Computed values

formula & symmetry & theory & absorption of a small sphere in water (400 to 700 nm) [μm²/μm³] & absorption of a small sphere in water (700 to 1350 nm) [μm²/μm³] \\
\hline
ordered CaHf0.5Ti0.5P2 & P2/m & DFT (r2SCAN) & 15 & 5.2 \\